Simulation summary

Compound, Space group, Method, Computed minimum direct band gap [eV]
K6Co2O7, "P21/c, #14", HSE06 hybrid DFT, 3.23